{"formula": "bare W(110) versus amorphous Si3N4 with 4.3 NH2 and 4.3 NH per nm²", "case": "initial uptake of SiH3(NSi2H6) after the inhibitor (dimethylamino)trimethylsilane (100 Pa; a layer with a one-molecule gap in each cell wherever it stays), precursor at 10 Pa", "xc": "transition-state theory on r2SCAN+rVV10 (no better than guessing on published processes)", "remark": "this method missed its lab check on sticking probabilities; first steps on ideal surfaces, not a film's selectivity; one patch of a glass that a learned potential made; the slab has a lower form; this approach missed its lab check on selectivity; uptake on Si3N4 may be too low; uptake on W(110) may be too high", "log10[uptake rate on W(110) / uptake rate on Si3N4] at 150 °C": 9.0, "log10[uptake rate on W(110) / uptake rate on Si3N4] at 250 °C": 8.3, "log10[uptake rate on W(110) / uptake rate on Si3N4] at 350 °C": 7.8}
{"formula": "elementary step CH3CHCHCH* → CH3CCHCH* + H* on the Si-terminated (011) surface of PtSi (axes b < a < c)", "xc": "optB88-vdW//rev-vdW-DF2", "remark": "the same calculation in rev-vdW-DF2 missed its lab check; the barrier may be too low, as DFT didn't follow the whole path", "E_TS − E_IS, with the adsorbed reactant as initial state [eV]": 1.38}